formula	functional	remark	result
interface between Fe(110) and C(001) (diamond structure)	r2SCAN+rVV10 with HSE06 band edges	-	Φ_Bn 4.08 eV
orthorhombic Nb₃B₄(011) on a cubic MgSe(100) substrate	r2SCAN+rVV10 with HSE06 band edges	this method failed a lab check: a barrier's change between two metals on one substrate	Φ_Bn -0.16 eV; Φ_Bp 2.70 eV
hexagonal V₂AlC(0001) on a cubic AgCl(111) substrate	r2SCAN+rVV10 with HSE06 band edges	this method failed a lab check: a barrier's change between two metals on one substrate	Φ_Bn 0.24 eV; Φ_Bp 2.12 eV
PtIn₂/6H-SiC(0001̄) Schottky junction	r2SCAN with HSE06 band edges	this method failed its lab check	Φ_Bn 1.12 eV; Φ_Bp 1.79 eV
rhombohedral PdCoO₂(0001) on a tetragonal ScPO₄(110) substrate	r2SCAN+rVV10 with HSE06 band edges	this method failed a lab check: a barrier's change between two metals on one substrate	Φ_Bn 2.83 eV; Φ_Bp 3.88 eV
cubic PrCd(110) on a rhombohedral BaTiO₃(112̄0) substrate	r2SCAN+rVV10 with HSE06 band edges	this method failed a lab check: a barrier's change between two metals on one substrate; 4f levels left out	Φ_Bn 0.22 eV; Φ_Bp 3.45 eV
P63/mmc MnSb(10-10) on P-4m2 AlInP2(100) [zincblende (110)]	r2SCAN+rVV10 with HSE06 band edges	this method failed a lab check: a barrier's change between two metals on one substrate	Φ_Bn 0.98 eV; Φ_Bp 1.21 eV
K/4H-SiC(0001̄) Schottky junction	r2SCAN with HSE06 band edges	this method failed its lab check	Φ_Bn 3.09 eV; Φ_Bp 0.05 eV
hexagonal TaSi₂(0001) on an orthorhombic FeP₂(010) substrate	r2SCAN+rVV10 with HSE06 band edges	this method failed a lab check: a barrier's change between two metals on one substrate	Φ_Bn 0.28 eV; Φ_Bp 1.33 eV
tetragonal Zr₂Ni(110) on a cubic LiBr(100) substrate	r2SCAN+rVV10 with HSE06 band edges	this method failed a lab check: a barrier's change between two metals on one substrate	Φ_Bn 2.15 eV; Φ_Bp 3.98 eV
cubic PdCu₃(110) on an orthorhombic Ca₂SiO₄(010) substrate	r2SCAN+rVV10 with HSE06 band edges	this method failed a lab check: a barrier's change between two metals on one substrate	Φ_Bn 2.07 eV; Φ_Bp 3.86 eV
tetragonal MnGa(001) on a cubic AlAs(110) substrate	r2SCAN+rVV10 with HSE06 band edges	this method failed a lab check: a barrier's change between two metals on one substrate	Φ_Bn 0.69 eV; Φ_Bp 1.29 eV